First-principles data

Formula	Symmetry	System	Method	Remark	Result
bond-breaking step that turns adsorbed CH$_2$CCH into adsorbed CHCCH plus hydrogen adatom on Ni/Si-terminated NiSi(111)	-	-	r2SCAN+rVV10//rev-vdW-DF2	not checked against measurements	ΔE$_{rxn}$ (species adsorbed separately) -0.23 eV
a shorted capacitor of tetragonal (P4mm) PbTiO3 (001) between Pt(001) electrodes	-	17 cation planes thick, ending in PbO, at -2% biaxial strain, fcc Pt strained to fit the film, abrupt single-domain model	RPBE on r2SCAN+rVV10 geometries	not checked against measurements	out-of-plane electric field in the film (negative when opposite to the polarization) -1.8 MV/cm
a-In–Ga–Zn–O with cation ratio In:Ga:Zn = 3:1:2	-	O atom (bonded to 1 In and 2 Zn; 2.93 Å from the defect) at interstitial H (charge -1; as a hydroxyl; nearest metals Zn at 2.2 Å, In at 2.4 Å, In at 2.6 Å, In at 2.7 Å and Ga at 3.0 Å)	HSE06 on r2SCAN geometries	such values missed their lab check; a learned potential made the glass; metals trap two of the electrons, and in HSE06 such forms are almost never as stable as charge +1	¹⁷O NMR quadrupolar coupling parameter C_Q 2.62 MHz
clean (100) surface of tungsten	-	one impact of a neutral 8 eV He atom, incident along the normal, on a line that passes 0.93 Å from W at the top and 1.44 Å from W 1.5 Å below the top, slab at 0 K, at the moment of the greatest force on the projectile	r2SCAN molecular dynamics	one trajectory, not a mean	force F exerted on the projectile 20.5 eV/Å; r$_{NN}$(projectile–W) 1.35 Å; signed depth of the projectile from the uppermost host atom (positive downward) -0.84 Å; E$_k$(projectile) 3.13 eV
one Sc atom on free-standing monolayer h-BN with a divacancy	-	-	RPBE on r2SCAN+rVV10 geometries	not checked against measurements; leaving the opening costs more	trans-sheet penetration energy barrier measured from the as-landed position 1.01 eV
alpha-quartz SiO2	P3221	F on O's site next to a vacancy of Si, charge +1, C1 symmetry, local vibrational mode: the highest of 2 found about its light atoms, an asymmetric O-O-Si stretch, in a phonon gap	PBEsol at r2SCAN's lattice	its lab check passed, but had no case like this; further local modes may be missing	vibrational wavenumber in the harmonic approximation using a cell with 72 sites and a single k point 900 cm^-1
MoOCl$_4$/NiAl(110), clean surface	-	coverage 1.08 per nm², reacted: split into MoOCl3 (on Al and Ni) and Cl (on Al and Ni), 1 Mo-Cl bond opened	rev-vdW-DF2	the same calculation in r2SCAN+rVV10 missed its lab check; other products may be lower	ΔE$_{ads}$, reactive, from the gas phase (exothermic < 0) -3.20 eV
the gas-phase reaction Rh(C2H4)2Cp → Rh(C2H4)2 + Cp	-	-	a collision-limit estimate on r2SCAN-D4//PBE0-D3(BJ) with Lindemann falloff	not checked against measurements	log10 of the upper-bound first-order rate constant (s⁻¹) at 300 °C under 100 Pa of N$_2$ -10.6
AlCl₃ on NH₂/H-terminated Si(100)-(2×1), one of each per dimer, with the NH₂ groups all on one side of the dimer row	-	adsorbed as the whole molecule, 0.85 per square nanometre	CCSD(T)-corrected RPA+rSE//r2SCAN+rVV10	not checked against measurements; counts from the monomer, though the vapour can be largely dimers	adsorption energy, negative when adsorption is favourable -2.09 eV
SnCl$_3$⁻ formation through loss of neutral SiCl$_3$ in DEA to gaseous Sn(SiCl$_3$)Cl$_3$	-	-	r2SCAN-D4//ωB97X-D3(BJ)	not checked against measurements	0 K thermochemical limit for the reaction -1.63 eV
Al-doped tetragonal (P42/nmc) HfO$_2$ with Al on 6.25% of cation sites and compensating vacancies on 1.56% of O sites	-	relaxed lattice parameters and positions (zero stress), one Hf$_{30}$Al$_2$O$_{63}$ SQS, no configurational averaging	DFT-LDA	the same calculation in r2SCAN+rVV10 missed its lab check; the tetragonal cell is distorted, and is tetragonal only on average	relative energy with respect to the ferroelectric Pca2_1 phase 17.4 meV per formula unit
adatom-bearing Mo(110)	-	reaction Mo(HCOO)* → Mo(HCOO)(g) at the added Mo atom (originally bonded to 4 Mo), in-plane supercell area: 1.75 nm2	r2SCAN+rVV10	not checked against measurements	E$_{des}$ of the etch product 6.40 eV